Simulation summary

Task: estimate the r²SCAN+rVV10 result for Mn$_4$Rh$_4$Bi$_3$Sb (P$\bar{4}$3m).
Answer: average volume per atom 19.8 Å³ per atom

Q: What does PET-MAD-S 1.6 (machine-learned potential) give for MgZnO$_2$ (P4/mmm) (under uniaxial strain of +1.5% in the [110] direction)?
A: The directionally averaged lattice thermal conductivity κ$_L$ at 300 K is 15.81 W m-1 K-1, the κ$_L$ perpendicular to c at 300 K is 17.31 W m-1 K-1, the lattice contribution to the c-axis thermal conductivity at 300 K is 12.80 W m-1 K-1 and the isotopically pure lattice thermal conductivity κ$_{pure}$ at 300 K, averaged over x, y and z is 16.19 W m-1 K-1.

Task: estimate the HSE result for ScRuRhGa (F$\bar{4}$3m).
Answer: elastic stiffness coefficient c$_{44}$ 81.30 GPa, isotropic Poisson ratio (VRH) 0.301, aggregate compressional wave velocity V$_P$ 5.766 km/s, S-wave velocity of the polycrystalline material 3.079 km/s and elastic Debye temperature θ$_D$ 417.5 K

Task: estimate the GGA-PBEsol result for Fr$_2$K$_2$BrCl$_3$ (Pm).
Answer: calculated band gap 4.28 eV

Q: What does r²SCAN give for Hg$_3$Zn$_2$S$_5$ (R3m)?
A: The lowest optical phonon frequency at Γ (imaginary shown as negative) is 16.81 cm⁻¹ and the κ$_L$ perpendicular to c at 300 K is 0.878 W m-1 K-1.

Task: estimate the r²SCAN result for Sr$_2$CaInN (P4/mmm).
Answer: ρ(300 K) 73.9 μΩ·cm

Task: estimate the r²SCAN+rVV10 result for Zn$_2$P (Fm$\bar{3}$m).
Answer: electronic density of states near the Fermi level (within about 0.2 eV) 0.519 states/eV per atom, average Fermi velocity 7.670 10⁵ m/s, Drude plasma energy ħω_p averaged over directions 7.398 eV and direction-averaged ρλ 7.671 10⁻¹⁶ Ω m²

Task: estimate the r²SCAN+D3(BJ) result for HfZrPtTe$_6$ (P3m1) (remark: without LO-TO splitting).
Answer: highest phonon wavenumber at q = 0 (without LO–TO splitting) 225 cm⁻¹